MACE-MPA-0+D3(BJ) (machine-learned potential) predicts that SrCaTi2O6 (space group Fm-3m, cubic) (remark: doubtful: the cell and its end members may not have kept one structure) has a mixing energy relative to SrTiO3 and CaTiO3 in the Pm-3m structure of 1.370 meV per atom.